Ge2BiSbTe5 [#8] / PET-OMat-S (machine-learned potential) / lowest optical phonon at the zone centre (negative if imaginary): -68.37 cm⁻¹
LaFe2Si [R-3m] / PBEsol / lowest optical phonon at the zone centre (negative if imaginary): 81.93 cm⁻¹
Pd-Ni-Zn compound PdNi2Zn [#123] / HSE03 / lowest optical phonon at the zone centre (negative if imaginary): 131.7 cm⁻¹
ordered CaMgAu2Al0.5Ga0.5 [#21], -3% biaxial strain in the (010) plane / r2SCAN / lowest optical phonon at the zone centre (negative if imaginary): 37.45 cm⁻¹
Sc-Zn-Al compound Sc3ZnAl2 [#123], +3% biaxial strain in the (110) plane / MACE-MPA-0 (machine-learned potential) / lowest optical phonon at the zone centre (negative if imaginary): 97.56 cm⁻¹
Heusler AlCo2Ta / SevenNet-0 (machine-learned potential) / lowest optical phonon at the zone centre (negative if imaginary): 57.24 cm⁻¹
aluminum vanadium oxide AlVO4 [#216] / PBEsol / lowest optical phonon at the zone centre (negative if imaginary): 24.63 cm⁻¹ / mean electronic relative permittivity: 2.563 / long-wavelength refractive index (mean over directions): 1.601 / birefringence (extraordinary less ordinary index): 0.000
ordered Zr0.5Hf0.5Zn2 [#216], on the lattice of ZrTiZn4 / r2SCAN / lowest optical phonon at the zone centre (negative if imaginary): 113.5 cm⁻¹
barium tin sulfide Ba2SnS4 [#40] / r2SCAN / lowest optical phonon at the zone centre (negative if imaginary): 38.17 cm⁻¹ / mean electronic relative permittivity: 4.607 / long-wavelength refractive index (mean over directions): 2.146
GaAl3InCuO8 [#160], -1.5% biaxial strain in the (0001) plane / r2SCAN / lowest optical phonon at the zone centre (negative if imaginary): 93.26 cm⁻¹
SnInAlSrO6 [#146] / r2SCAN / lowest optical phonon at the zone centre (negative if imaginary): 104.0 cm⁻¹ / mean electronic relative permittivity: 3.204 / long-wavelength refractive index (mean over directions): 1.790 / birefringence (extraordinary less ordinary index): -0.162
magnesium scandium hafnium oxide MgSc2HfO6 [#148] / LDA / lowest optical phonon at the zone centre (negative if imaginary): 136.4 cm⁻¹